Task: estimate the r2SCAN result for Na₅LaW₄O₁₆ (space group I4₁/a) (spin polarization neglected).
Answer: crystal density 5.34 g/cc and cohesive energy 5.85 eV atom⁻¹